DFT results

Crystal; System; Method; Remark; Result
bare silicon (001) surface with a 2×1 reconstruction; band of the symmetric Ge-H stretch of GeH2 bonded to Ge and Si (one mode per cell) at the reacting site after the step Ge2H6(g) → Ge2H5* + H* (at neighbouring atoms of two dimers in one row (bare Si and bare Si)), cell covering 2.4 square nanometres; PBEsol; the product may have lower forms; average length of the bonds undergoing the stretching vibration 1.536 angstrom
α-AlF3(11-20); ligand transfer F* + Sn(acac)2 → acac* + SnF(acac), which hands acac to a top Al atom (originally bonded to 5 F), 1.39 nm² cell; r2SCAN+rVV10; "this method missed its lab check on barriers; a higher saddle may lie on the way; a lower path may exist; the saddle may be that of another motion"; "Ea from the adsorbed state 1.17 eV; saddle-point energy relative to the separated reactants -1.41 eV; reverse activation energy from an intermediate 1.19 eV"